Simulation summary

formula & space group & system & functional & remark & result \\
\hline
cubic In$_2$O$_3$ & - & complex of a vacancy on the In sublattice and Mg incorporated on the In sublattice & HSE06 hybrid DFT & Mg_In–v_In(-4) may not be converged & trap level E$_t$ − E$_v$ (-3/-4) 2.58 eV; trap depth E$_c$ − E$_t$ (-3/-4) 0.03 eV \\
Hf2GaC & R-3m & (10-14) surface, ending in Hf over GaC & r2SCAN meta-GGA & - & vacuum work function 3.74 eV \\
m-ZrO$_2$ & - & Co incorporated on the Zr sublattice & r²SCAN with HSE06 band edges & - & number of unpaired electrons per defect of charge +3 0.00; number of unpaired electrons per defect of charge +2 1; number of unpaired electrons per defect of charge +1 2; number of unpaired electrons per defect of charge 0 1; number of unpaired electrons per defect of charge -1 4; number of unpaired electrons per defect of charge -2 3 \\
CaAgSb & Pnma & Sn on Sb's site, in the growth that favours it most & r²SCAN with HSE06 band edges & - & formation energy with the Fermi level at midgap -0.10 eV \\
Co6Si2B & P-62m & (10-10) surface, ending in Co over Si & r2SCAN meta-GGA & - & γ$_{surf}$ 2.16 J m⁻² \\
α-HgS & - & Dy incorporated on the Hg sublattice & HSE06 hybrid DFT & 4f levels left out & trap level E$_t$ − E$_v$ (+1/-1) 2.15 eV; trap depth E$_c$ − E$_t$ (+1/-1) 0.15 eV \\
AcCl$_3$ & P6$_3$/m & Se incorporated on the Cl sublattice & r²SCAN+rVV10 with HSE06 band edges & further charges may be stable & emission bandwidth at 300 K for electron capture by a center of charge 0 0.52 eV \\
pyroxene-type GaBiO$_3$ & - & vacancy on the O sublattice, site 4c at 0 0.36 0.25 & r²SCAN with HSE06 band edges & further charges may be stable; The perfect crystal gains by a distortion that a defect or a carrier set off in another calculation, so it is probably unstable at 0 K, and these numbers are for the undistorted form & trap level E$_t$ − E$_v$ (+2/0) 2.82 eV; trap depth E$_c$ − E$_t$ (+2/0) 0.29 eV \\
SnCdAg$_2$SeS$_3$ & Cm & Al incorporated on the Sn sublattice, in the growth that favours it most & r²SCAN+rVV10 with HSE06 band edges & - & formation energy with the Fermi level at midgap 0.55 eV \\
Fe3C-type Pd$_3$Si & - & dilute Ag impurity & r2SCAN meta-GGA & it replaces Pd & solution energy at the solubility limit 0.49 eV; change in volume on solute incorporation 2.7 Å³ per solute atom \\
La2ZrS5 & Pnma & (100) surface, ending in S over S and 2 La, from the bulk band edges & HSE06 hybrid DFT & - & conduction band minimum below the vacuum level 3.14 eV \\
Na$_2$SrMgP$_2$O$_8$ & C2/c & (102) face, outermost layer Na (out of Na$_2$SrMgO$_2$), subsurface O, O, O, P, NaSrMgO$_2$ (out of Na$_2$SrMgO$_2$) and P & r2SCAN meta-GGA & - & γ$_{surf}$ 0.84 J m⁻² \\